compound; symmetry; case; method; remark; result
wurtzite GaN; P63mc; interstitial F next to interstitial H, charge +1, spin 1/2, about C1 symmetry, nucleus: F with 2 Ga at 1.88 to 1.91 Å and 1 N at 2.07 Å, part of the defect, 2.07 Å from the atom with the most spin; PBEsol on HSE06 geometries; "a lower, rearranged state exists; in a test radical the isotropic part was over 25% off the all-electron value"; "isotropic ¹⁹F hyperfine coupling constant 442 MHz; anisotropic hf coupling A_aniso of ¹⁹F (A∥ = A_iso + 2A_aniso) 196 MHz"
IGZO (InGaZnO4); P2/m, monoclinic; F–Li complex (F_O–Li_Zn), Ga and Zn ordered in rows, charge +1, spin 1/2, on the O site with 3 In and 1 Zn at a mean 2.12 Å, about Cs symmetry, nucleus: F with 1 Li at 2.08 Å and 3 In at 2.28 to 2.32 Å, part of the defect, 2.83 Å from the atom with the most spin; HSE06; in a test radical the isotropic part was over 25% off the all-electron value; "isotropic ¹⁹F hyperfine coupling constant -2.51 MHz; anisotropic hf coupling A_aniso of ¹⁹F (A∥ = A_iso + 2A_aniso) 10.6 MHz"
α-Al2O3; R-3c; F on O's site next to a vacancy of O, charge 0, spin 1/2, about C1 symmetry, nucleus: F with 3 Al at 1.77 to 2.07 Å, part of the defect, 2.53 Å from the atom with the most spin; PBEsol on HSE06 geometries; in a test radical the isotropic part was over 25% off the all-electron value; "isotropic ¹⁹F hyperfine coupling constant 1198 MHz; anisotropic hf coupling A_aniso of ¹⁹F (A∥ = A_iso + 2A_aniso) 73.2 MHz"
monoclinic HfO2; P21/c; F on O's site next to interstitial F, charge +1, spin 1/2, on the O site with 3 Hf at a mean 2.08 Å, about C1 symmetry, nucleus: F with 1 O at 2.13 Å, 3 Hf at 2.22 to 2.47 Å and 1 F at 2.29 Å, part of the defect, 2.13 Å from the atom with the most spin; PBEsol on HSE06 geometries; "a lower, rearranged state exists; in a test radical the isotropic part was over 25% off the all-electron value"; "isotropic ¹⁹F hyperfine coupling constant 253 MHz; anisotropic hf coupling A_aniso of ¹⁹F (A∥ = A_iso + 2A_aniso) 165 MHz"
alpha-quartz SiO2; P3221; B on Si's site next to interstitial F, charge -1, spin 1/2, about C1 symmetry, nucleus: F with 1 Si at 1.64 Å, part of the defect, 2.36 Å from the atom with the most spin; DD-PBE0 on HSE06 geometries; -; "isotropic ¹⁹F hyperfine coupling constant -0.10 MHz; anisotropic hf coupling A_aniso of ¹⁹F (A∥ = A_iso + 2A_aniso) 7.23 MHz; Voronoi spin population of the atom 0.002 electrons"
4H-silicon carbide; P6_3mc, hexagonal; B–F complex (B_C–F_i), 4H polytype, charge +1, spin 1/2, on the quasi-cubic site of C, about Cs symmetry, nucleus: F with 1 B at 1.43 Å and 1 Si at 1.68 Å, part of the defect, 1.43 Å from the atom with the most spin; HSE06; in a test radical the isotropic part was over 25% off the all-electron value; "isotropic ¹⁹F hyperfine coupling constant 182 MHz; anisotropic hf coupling A_aniso of ¹⁹F (A∥ = A_iso + 2A_aniso) 75.9 MHz"
β-Ga2O3; C2/m; F on O's site next to N on O's site, charge +1, spin 1/2, on the O site with 3 Ga at a mean 1.91 Å and the O site with 3 Ga at a mean 1.87 Å, about C1 symmetry, nucleus: F with 2 Ga at 1.92 to 2.17 Å, part of the defect, 2.89 Å from the atom with the most spin; HSE06; in a test radical the isotropic part was over 25% off the all-electron value; "isotropic ¹⁹F hyperfine coupling constant -3.50 MHz; anisotropic hf coupling A_aniso of ¹⁹F (A∥ = A_iso + 2A_aniso) 6.25 MHz"
zincite (zinc oxide); -; F–N complex (F_O–N_O), charge +1, spin 1/2, about Cs symmetry, nucleus: F with 4 Zn at 2.15 to 2.24 Å, part of the defect, 3.21 Å from the atom with the most spin; DD-PBE0 on HSE06 geometries; -; "isotropic ¹⁹F hyperfine coupling constant -12.6 MHz; anisotropic hf coupling A_aniso of ¹⁹F (A∥ = A_iso + 2A_aniso) 0.42 MHz; Voronoi spin population of the atom -0.002 electrons"
c-silicon; -; Zn–F complex (Zn_Si–F_i), charge 0, spin 1/2, about Cs symmetry, nucleus: F with 1 Si at 1.65 Å and 1 Zn at 2.07 Å, part of the defect, 2.89 Å from the atom with the most spin; r2SCAN on HSE06 geometries; in a test radical the isotropic part was over 25% off the all-electron value; "isotropic ¹⁹F hyperfine coupling constant 61.2 MHz; anisotropic hf coupling A_aniso of ¹⁹F (A∥ = A_iso + 2A_aniso) 11.2 MHz"
sinoite (disilicon dinitride oxide); -; F–vacancy complex (F_O–Vac_Si), charge -1, spin 1, about C1 symmetry, nucleus: F with 1 Si at 1.58 Å, part of the defect, 3.01 Å from the atom with the most spin; HSE06; in a test radical the isotropic part was over 25% off the all-electron value; "isotropic ¹⁹F hyperfine coupling constant -5.95 MHz; anisotropic hf coupling A_aniso of ¹⁹F (A∥ = A_iso + 2A_aniso) 2.09 MHz"
bixbyite In2O3; Ia-3; interstitial F, charge 0, spin 1/2, about C1 symmetry, nucleus: F with 2 In at 2.12 to 2.17 Å and 1 O at 2.26 Å, part of the defect, 2.26 Å from the atom with the most spin; PBEsol on HSE06 geometries; in a test radical the isotropic part was over 25% off the all-electron value; "isotropic ¹⁹F hyperfine coupling constant 70.1 MHz; anisotropic hf coupling A_aniso of ¹⁹F (A∥ = A_iso + 2A_aniso) 197 MHz"
monoclinic zirconia; -; F–vacancy complex (F_O–Vac_O), charge 0, spin 1/2, on the O site with 4 Zr at a mean 2.21 Å and the O site with 3 Zr at a mean 2.09 Å, about C1 symmetry, nucleus: F with 3 Zr at 2.14 to 2.27 Å, part of the defect, 2.23 Å from the atom with the most spin; HSE06; in a test radical the isotropic part was over 25% off the all-electron value; "isotropic ¹⁹F hyperfine coupling constant 15.2 MHz; anisotropic hf coupling A_aniso of ¹⁹F (A∥ = A_iso + 2A_aniso) 19.9 MHz"